Simulation summary

DFT-r2SCAN run on zinc scandium zirconium nitride ZnSc2ZrN4 (No. 82) (remark: without LO-TO splitting) finished: top optical phonon = 691 cm⁻¹
DFT-r2SCAN run on Ga2In2N3As (No. 25), +2.4% (010) biaxial strain finished: density of states within about 0.2 eV of the Fermi level = 0.093 states/eV per atom, energy relative to the unstrained cell = 12.70 meV/atom, mean in-plane stress, positive in tension = 5.252 GPa
optB88-vdW run on francium palladium hydride FrPdH (No. 63) (remark: doubtful) finished: hole mass (harmonic mean over directions) = 1.521 m_e
rVV10 run on MoTa2Se4Te2 (No. 156), uniaxial ε_[11-20] = -3.6%, ε_⊥ = 0 finished: density of states within about 0.2 eV of the Fermi level = 0.637 states/eV per atom, uniaxial stress, positive in tension = -5.079 GPa
DFT-r2SCAN run on CdAg2GeSe3Te (No. 8), ε_biax = +1.6% in the (010) plane, all other strains zero finished: lowest optical phonon at the zone centre (negative if imaginary) = 30.71 cm⁻¹
MACE-MPA-0 (machine-learned potential) run on Ti-Ni-Ga compound TiNiGa (No. 189), ε_biax = +1% in the (10-10) plane, all other strains zero finished: energy relative to the unstrained cell = 2.604 meV/atom, mean in-plane stress, positive in tension = 2.912 GPa
DFT-HSE06 run on Lu2Sr3O5Te (No. 123) finished: volume = 19.0 Å³ per atom
rVV10 run on WNbSe3Te (No. 156) (remark: without LO-TO splitting) finished: top optical phonon = 279 cm⁻¹
DFT-PBEsol run on Fe-In-Sn compound Fe3InSn2 (No. 191) (remark: not the ground state) finished: calculated band gap = 0.00 eV
revTPSS run on MgSrAsH (No. 156) (remark: doubtful) finished: mean electron mass = 0.32 electron masses
rMS-RPBEl run on zirconium titanium arsenide ZrTiAs (No. 139) finished: calculated band gap = 0.00 eV
DFT-PBEsol run on MgHgSe2 (P-4m2), +3.6% biaxial strain in the (001) plane finished: energy relative to the unstrained cell = 8.355 meV/atom, mean in-plane stress, positive in tension = 1.334 GPa